{"formula": "Si(110) surface with all other sites capped by H", "case": "band of the wag of SiH2 bonded to two Si (one mode per cell) at the reacting site after the step Si2H6(g) → Si2H5* + H* (at two bonded surface atoms (bare Si and bare Si)), 1.3 nm² supercell", "xc": "GGA-PBEsol", "remark": "the product may have lower forms", "harmonic wavenumber [cm-1]": 675}
{"formula": "hydroxylated (101) face of α-cristobalite SiO2 with 4.9 OH nm⁻² present as single silanols", "case": "band of the bend of OH bonded to Si (mixed with the motion of the slab's own bonds; one mode per cell) at the reacting site before the step O-MoCl4* + H2O → O-MoCl3(OH)* + HCl (earlier: MoCl5 binds at O-H and loses Cl as HCl), 1.6 nm² supercell", "xc": "rev-vdW-DF2", "remark": "such values missed their lab check in r2SCAN+rVV10", "harmonic wavenumber [cm-1]": 969}
{"formula": "β-Si3N4(0001) with 6.0 NH2 and 6.0 NH per nm²", "case": "band of the umbrella of CH3 bonded to N (6 modes per cell) at the reacting site after the step N-H* + Hf(NMe2)4 → N-Hf(NMe2)3* + HNMe2, 1.5 nm² cell", "xc": "rev-vdW-DF2", "remark": "such values missed their lab check in r2SCAN+rVV10; the product may have lower forms", "harmonic wavenumber (intensity-weighted mean) [cm-1]": 1395}